{"compound": "LuSc₃S₄F₄", "space_group": "I4mm", "method": "MVS", "me* [m_0]": 0.49}